Calculated properties

1. W2S3Se, sheet, -1% uniaxial strain in its plane, at right angles to a shortest lattice vector: Stillinger-Weber (force field) energy relative to the unstrained structure 1.110 meV per atom, σ$_{2D}$ (uniaxial, tensile positive) -1.234 N/m
2. Cd$_{2}$ZnTe$_{3}$ (I$\bar{4}$m2, tetragonal), under biaxial strain of -1% in the (001) plane: PW91 energy relative to the unstrained structure 0.894 meV per atom, avg. in-plane stress (+ = tension) -0.402 GPa
3. HfZrS$_{4}$ (C2/m, monoclinic), under biaxial strain of -1% in the (100) plane: PET-OMat-S+D3(BJ) (machine-learned potential) energy relative to the unstrained structure 2.176 meV per atom, avg. in-plane stress (+ = tension) -1.645 GPa
4. CdZn$_{4}$S$_{5}$ (R3m, rhombohedral), under uniaxial strain of +2.25% in the [0001] direction: Stillinger-Weber (force field) energy relative to the unstrained structure 2.533 meV per atom, stress along the uniaxial loading direction (positive for tension) 1.679 GPa
5. orthorhombic ZnCl$_{2}$, under uniaxial strain of -1.6% in the [010] direction: DFT-PBEsol energy relative to the unstrained structure 0.290 meV per atom, stress along the uniaxial loading direction (positive for tension) -0.108 GPa
6. Li8SnO6 (R-3), +2% biaxial strain in the (10-10) plane: DFT-PBEsol energy relative to the unstrained structure 3.730 meV per atom, avg. in-plane stress (+ = tension) 3.821 GPa
7. In3P2As (Imm2), +3% uniaxial strain along [100]: GFN1-xTB (tight binding) energy relative to the unstrained structure 4.478 meV per atom, stress along the uniaxial loading direction (positive for tension) 1.781 GPa
8. TaNbP2 (Pc), +0.75% biaxial strain in the (001) plane: DFT (LDA) energy relative to the unstrained structure 2.167 meV per atom, avg. in-plane stress (+ = tension) 3.207 GPa
9. rhombohedral graphite (C), +2% (0001) biaxial strain, out-of-plane dimension fixed: rev-vdW-DF2 energy relative to the unstrained structure 24.66 meV per atom, avg. in-plane stress (+ = tension) 22.63 GPa
10. MoTaV2P4 (P-6m2), ε_biax = -3% in the (0001) plane, all other strains zero: DFT-PBE (remark: doubtful) energy relative to the unstrained structure 33.45 meV per atom
11. beta-Ag$_{2}$Se, under biaxial strain of +0.75% in the (001) plane: DFT (LDA) (remark: doubtful: it relaxed to a cell whose proportions differ from the given one's by over 8%) energy relative to the unstrained structure 0.616 meV per atom, avg. in-plane stress (+ = tension) 0.699 GPa
12. Sn$_{2}$Si$_{3}$Ge$_{5}$ (R3m, rhombohedral), under biaxial strain of -1.5% in the (11$\bar{2}$0) plane: GFN1-xTB (tight binding) energy relative to the unstrained structure 4.137 meV per atom, avg. in-plane stress (+ = tension) -1.745 GPa
13. MgZn$_{5}$O$_{6}$ (P31m, trigonal), under biaxial strain of +2% in the (10$\bar{1}$0) plane: DFT (LDA) energy relative to the unstrained structure 5.400 meV per atom, avg. in-plane stress (+ = tension) 3.959 GPa
14. SnCSi$_{2}$O$_{8}$ (C2, monoclinic), under biaxial strain of -2.25% in the (001) plane: DFT-PBEsol (remark: doubtful: it includes the strain energy of another functional's geometry) energy relative to the unstrained structure -8.874 meV per atom
15. Zn$_{2}$InAl$_{3}$O$_{8}$ (Cm, monoclinic), under biaxial strain of -3% in the (100) plane: DFT-PBE energy relative to the unstrained structure 22.45 meV per atom, avg. in-plane stress (+ = tension) -11.45 GPa
16. In$_{4}$As$_{3}$Sb (Amm2, orthorhombic), under biaxial strain of -1.5% in the (001) plane: PET-OMat-S (machine-learned potential) energy relative to the unstrained structure 2.755 meV per atom, avg. in-plane stress (+ = tension) -0.954 GPa
17. In$_{2}$GaAlO$_{6}$ (P$\bar{6}$m2, hexagonal), [0001], [11$\bar{2}$0] shear strain component = +3%: DFT-PBE energy relative to the unstrained structure 3.167 meV per atom, stress in shear 2.912 GPa
18. La$_{2}$O$_{3}$ (P$\bar{3}$m1, trigonal), under biaxial strain of -1.2% in the (10$\bar{1}$0) plane: PET-MAD-S 1.6 (machine-learned potential) energy relative to the unstrained structure 1.476 meV per atom, avg. in-plane stress (+ = tension) -1.291 GPa
19. L12 Fe$_{3}$Ni (Pm$\bar{3}$m, cubic), under uniaxial strain of -0.5% in the [001] direction: EAM (force field) energy relative to the unstrained structure 0.059 meV per atom, stress along the uniaxial loading direction (positive for tension) -0.347 GPa
20. Cd$_{2}$PI (R3m, rhombohedral), under biaxial strain of -1% in the (0001) plane: DFT (LDA) energy relative to the unstrained structure 2.042 meV per atom, avg. in-plane stress (+ = tension) -1.112 GPa
21. Nb$_{3}$MoO$_{8}$ (Cmmm, orthorhombic), under biaxial strain of -1% in the (100) plane: DFT-PBEsol (remark: doubtful) energy relative to the unstrained structure 4.778 meV per atom, avg. in-plane stress (+ = tension) -6.467 GPa
22. Ti$_{2}$Sn$_{2}$S$_{7}$Se (P3m1, trigonal), under uniaxial strain of +1.2% in the [1$\bar{1}$00] direction: PBE+D3(BJ) energy relative to the unstrained structure 0.940 meV per atom, stress along the uniaxial loading direction (positive for tension) 1.309 GPa
23. Ta$_{2}$O$_{5}$ (Cmmm, orthorhombic), under uniaxial strain of -2% in the [010] direction: PET-OMAD-S (machine-learned potential) energy relative to the unstrained structure 4.381 meV per atom, stress along the uniaxial loading direction (positive for tension) -5.154 GPa
24. HfTiO$_{4}$ (C2/m, monoclinic), ε = +3% along [010], all other strain components zero: SevenNet-0 (machine-learned potential) energy relative to the unstrained structure 10.46 meV per atom, stress along the uniaxial loading direction (positive for tension) 8.241 GPa
25. beta-FeP4 (C2/c), -4.5% biaxial strain in the (001) plane, other dimensions held: PET-OMat-S (machine-learned potential) energy relative to the unstrained structure 77.04 meV per atom, avg. in-plane stress (+ = tension) -21.44 GPa
26. Ti$_{3}$AlC$_{2}$ MAX phase, under uniaxial strain of +3% in the [11$\bar{2}$0] direction: PET-MAD-S 1.6 (machine-learned potential) energy relative to the unstrained structure 10.06 meV per atom, stress along the uniaxial loading direction (positive for tension) 8.437 GPa
27. Ge$_{2}$N$_{2}$O (Cmc2$_{1}$, orthorhombic), under biaxial strain of -2.4% in the (100) plane: SevenNet-l3i5 (machine-learned potential) energy relative to the unstrained structure 9.052 meV per atom, avg. in-plane stress (+ = tension) -4.229 GPa
28. Cd2ZnSe3 (I-4m2), -2% biaxial strain in the (001) plane: MACE-MPA-0+D3(BJ) (machine-learned potential) energy relative to the unstrained structure 2.599 meV per atom, avg. in-plane stress (+ = tension) -0.809 GPa
29. BiSbTe3, sheet, +3.2% biaxial strain in its plane: PET-OMAD-S (machine-learned potential) energy relative to the unstrained structure 11.48 meV per atom, average in-plane stress (tensile positive) 1.724 N/m
30. Ga3AlO6 (Cm), -3.6% uniaxial strain along [010], other dimensions held: PET-OMAD-S (machine-learned potential) energy relative to the unstrained structure 15.48 meV per atom, stress along the uniaxial loading direction (positive for tension) -13.76 GPa
31. GeSSe, sheet, +2% biaxial strain in its plane: SevenNet-l3i5 (machine-learned potential) energy relative to the unstrained structure 7.851 meV per atom, average in-plane stress (tensile positive) 1.635 N/m
32. MnPO$_{4}$ (Cmcm, orthorhombic), under biaxial strain of -1% in the (001) plane: SevenNet-0 (machine-learned potential) energy relative to the unstrained structure 1.271 meV per atom, avg. in-plane stress (+ = tension) -1.822 GPa